[HSE06 hybrid DFT] CuBiBr2I2 (No. 10), at 1.5 GPa: calculated electronic band gap = 1.4 eV
[DFT-LDA] ZnGeO3 (No. 12): calculated electronic band gap = 1.6 eV
[revTPSS] SiC (No. 44): calculated electronic band gap = 0.0 eV; vs lab value: SiC (4H, P63mc): band gap = 3.23 eV (approximate)
[DFT-LDA] MgSnSeTe (No. 123), +0.75% strain applied along the [110] axis: calculated electronic band gap = 0.0 eV
[optB88-vdW] GeBiSbSe4 (I-4m2), at 4 GPa: calculated electronic band gap = 0.0 eV
[DFT (PBEsol)] TaNb7C8 (P2/m), +2% biaxial strain in the (001) plane: calculated electronic band gap = 0.0 eV
[GW (G0W0 from PBE)] CaF2 (Fm-3m): calculated electronic band gap = 10.7 eV; vs lab value: band gap = 12.0 eV (approximate value)
[PBE+D3(BJ)] In2PAs (R3m) (remark: doubtful: so small a gap may close between the k-points): calculated electronic band gap = 0.0 eV
[BLYP] TaSbO5 (No. 6): calculated electronic band gap = 1.4 eV
[GW (G0W0 from PBE)] sodium iodide NaI (No. 225): calculated electronic band gap = 5.9 eV; vs lab value: band gap = 5.9 eV (rock salt, mostly low-temperature values)
[DFT (PBEsol)] GeSiN2O (No. 8), -1.2% strain applied along the [001] axis: calculated electronic band gap = 3.6 eV
[PBEsol+D3(BJ)] SiGe5N8 (No. 6), -1.5% (001) biaxial strain: calculated electronic band gap = 2.6 eV
[HSE06@PBE] LaLuO3 (P3m1): calculated electronic band gap = 6.0 eV; vs lab value: LaLuO3 (perovskite, Pnma): optical gap = 5.6 eV
[r2SCAN meta-GGA] niobium molybdenum nitride Nb2MoN3 (No. 187), -3% strain applied along the [1-100] axis: calculated electronic band gap = 0.0 eV
[PBE0] Hg4SeTe3 (No. 215), -3.6% strain applied along the [111] axis (remark: doubtful: the step to a band edge, which was taken from another method's bands, may not hold here): calculated electronic band gap = 0.8 eV
[DFT (PBEsol)] AuIn2Sn2Sb (R3m): calculated electronic band gap = 0.0 eV